Ge-I was studied in PBEsol0, where its calculated E_gap equals 0.7 eV.

ordered HgTe0.75S0.25 (Cmmm) was studied in WC (remark: doubtful: it includes the strain energy of another functional's geometry), where its enthalpy of formation equals 0.1 eV atom⁻¹.